Calculated properties

At the r²SCAN on r²SCAN+rVV10 geometries level, a free-standing ZrO2 slab (parent phase: polar orthorhombic Pca21, orientation: (001), cation layers: 2) (polar axis c, with 1 × (OH⁻ added on the positive face and H⁺ added on the negative face) per 27 Å² cell) (remark: not checked against measurements; it may have no barrier to the lower form; sensitive to the arrangement of H; only metastable) shows a vacuum level on the side the polarization points toward minus that on the opposite side of 0.28 eV.